With optPBE-vdW, we obtain for VNb2TaN4(11-20) (space group P3m1, trigonal) (7.2 Å thick film) (remark: doubtful) a work function of 4.4 eV. With vdW-DF3-opt1, we obtain for GaZn2NO2(100) (space group Cmc2_1, orthorhombic) (4.8 Å thick film) (remark: doubtful: it includes the strain energy of another functional's geometry) a surface energy of 1.1 J/m2. Calculations on Cu3CrSe4 (space group P-43m, cubic) with HSE yield a largest spin moment on one atom of 2.413 μB. With GGA-PBEsol, we obtain for a Cu atom occupying a Zn lattice site (site 1 of 4) in Zn8MoTa3 (space group P3m1, trigonal) (1/24 substitution) a substitution energy of 0.2 eV. With GGA-PBEsol, we obtain for the (001) surface of Mg4YPt2 (space group P42/mnm) (4.4 Å film) (remark: doubtful) a density of states within about 0.2 eV of the Fermi level of 0.734 states/eV per atom. Calculations on a neutral In vacancy (site 2 of 2) in In2GaSb3 (space group P21) (24-atom cell) with HSE yield a calculated widest gap near the Fermi level of 0.273 eV and a calculated gap between filled and empty levels of 0.000 eV. Calculations on a Ni atom occupying a Bi lattice site in trirutile-type Bi2MgO6 (1/8 substitution) with r2SCAN+rVV10 yield a substitution energy of 3.1 eV. Calculations on La2Mg5Ca(100) (space group I4/mmm, tetragonal) (12.4 Å thick film) with mTASK yield a density of states within about 0.2 eV of the Fermi level of 0.578 states/eV per atom. Calculations on PtFe8(100) (space group I4/mmm, tetragonal) (17.1 Å thick film) with HISS yield a density of states within about 0.2 eV of the Fermi level of 0.259 states/eV per atom, a spin polarisation near the Fermi level of -29.44 % and a largest spin moment on one atom of 3.366 μB. With LDA, we obtain for Sb substituting for S (3-fold site) in K2SrZn2S4 (space group C2/m) (1 in 24) a net spin moment of the cell of 1 μB and a largest spin moment on one atom of 0.517 μB. With EAM (force field), we obtain for niobium(001) (space group Cccm, orthorhombic) (14.4 Å thick film) a surface energy of 1.8 J/m2. Experimentally, Nb (Im-3m) has a mean surface energy of 2.1 J/m² (high temperature, near melting point). With HSE, we obtain for ordered Mo2As2.5P0.5 (space group Cm, monoclinic) a density of states within about 0.4 eV of the Fermi level of 0.261 states/eV per atom and an energy of mixing from Mo2P3 and Mo2As3 in the C2/m structure of -3.881 meV/atom. Calculations on AlPt2MgBa(100) (space group I-4m2, tetragonal) (8.6 Å thick film) with r²SCAN yield a surface energy of 1.0 J/m2. With r2SCAN+SOC, we obtain for the (11-20) surface of Y3AuZn2 (space group P-3m1) (7.5 Å film) a density of states within about 0.2 eV of the Fermi level of 0.943 states/eV per atom. Calculations on the (010) surface of MgCdS2 (space group Pna21) (4.1 Å film) with HSE12 yield an electron affinity of 3.0 eV. With r2SCAN+D3(BJ)-ATM, we obtain for a neutral Zr-on-Ti antisite (site 1 of 2) in Zr2Ti4C5 (space group R-3m, rhombohedral) (cell size N_atoms = 33) a density of states within about 0.4 eV of the Fermi level of 0.452 states/eV per atom. Calculations on a neutral La vacancy in RhLaSi3 (space group I4mm, tetragonal) (cell size N_atoms = 25) with SCAN yield a density of states within about 0.4 eV of the Fermi level of 0.325 states/eV per atom. With MACE-MPA-0 (machine-learned potential), we obtain for a neutral Hf vacancy in Hf6NO (space group R-3, rhombohedral) (32-site supercell, all Δμ = 0 relative to the elemental phases) a formation energy of 2.8 eV. Calculations on AlCu5(10-10) (space group P-62m, hexagonal) (11.5 Å thick film) with r2SCAN+D4 yield a work function of 4.4 eV. With LDA, we obtain for a neutral Pd vacancy in Zn5Pd4Sr2 (space group Fmmm, orthorhombic) (cell size N_atoms = 33) a density of states within about 0.4 eV of the Fermi level of 0.372 states/eV per atom. Calculations on a Ga atom occupying a Zn lattice site (site 2 of 2) in Zn3Cs2S4 (space group Ibam, orthorhombic) (1/12 substitution) with HSE yield a calculated widest gap near the Fermi level of 2.120 eV, a calculated gap between filled and empty levels of 0.887 eV, a net spin moment of the cell of 1 μB and a largest spin moment on one atom of 0.262 μB. Calculations on a neutral Br vacancy in AuCuCs2Cl2Br4 (space group I4/mmm, tetragonal) (30-site supercell, all Δμ = 0 relative to the elemental phases) with PET-OMat-S (machine-learned potential) yield a formation energy of 1.1 eV. With vdW-DF, we obtain for a Re atom occupying a Mg lattice site in cubic magnesium peroxide (1/8 substitution) a net spin moment of the cell of 1.043 μB and a largest spin moment on one atom of 0.622 μB. With HSE, we obtain for a Ga atom occupying a Zn lattice site in Zn2LaBaSi2 (space group P-3m1, trigonal) (1/8 substitution) (remark: doubtful: it includes the strain energy of another functional's geometry) a substitution energy of -0.4 eV. Calculations on ordered MoSe1.5Te0.5 (space group Pm, monoclinic) with r2SCAN+D3(BJ) yield a formation energy of -0.6 eV/atom. Calculations on Ga6Cd3Zn2LiBa3 (space group C2, monoclinic) with SOGGA11 yield a density of states within about 0.4 eV of the Fermi level of 0.489 states/eV per atom. Calculations on Pd2Te(001) (space group I4/mmm, tetragonal) (4.1 Å thick film) with r²SCAN yield a mean distance to the nearest neighbour of 2.722 Å, a distance between the film's outermost nuclei of 2.643 Å and a shortest distance between two atoms of 2.643 Å. With SevenNet-0 (machine-learned potential), we obtain for PbSnAlNaO6 (space group R3, rhombohedral) a bulk modulus of 111 GPa. With r²SCAN, we obtain for a neutral Au-on-Mg antisite in AuMgBa (space group P-6m2, hexagonal) (cell size N_atoms = 24) a mean outward shift of the defect site's first shell of neighbours of 0.100 Å and a largest shift of a host atom of 0.139 Å. With HSE, we obtain for a P atom occupying a S lattice site (site 3 of 5) in a sheet of ordered Hf0.5Zr0.5S1.25Te0.75 (1/15 substitution) (remark: doubtful: it includes the strain energy of another functional's geometry) a substitution energy of 2.1 eV. With r²SCAN, we obtain for a slab model of the (110) surface of GaCoMnNb (roughly 10 angstroms thick) a density of states within about 0.2 eV of the Fermi level of 0.771 states/eV per atom, a spin polarisation near the Fermi level of -23.67 % and a largest spin moment on one atom of 3.720 μB. With SevenNet-0 (machine-learned potential), we obtain for Ti2La3N6 (space group I4/mmm, tetragonal) a formation energy of -1.5 eV/atom.